Simulation summary

With PET-OMat-S (machine-learned potential), we obtain for ordered TlSe0.25S0.75 in Fmm2 a V/N of 28.5 Å³ per atom.

With PET-MAD-S 1.6 (machine-learned potential), we obtain for Pb5S4Se in I4/mmm a V/N of 27.3 Å³ per atom.